Computed values

formula	system	method	remark	energy of the final state relative to the neutral dangling bond alone, H2 in the gas and a hole at the valence edge of 4H-SiC [eV]
a C dangling bond (backed by three Si) near the interface of SiO2 on the polar faces of 4H-SiC	0.8 Å into the 4H-SiC from interface 2, the C face, (000-1), of 4H-SiC against SiO2, total charge +1, reaction: among the atoms of C-H + H on an anion, a step that breaks O-H and forms C-H	HSE06	one path at one site in one model; this method missed its lab check	-1.98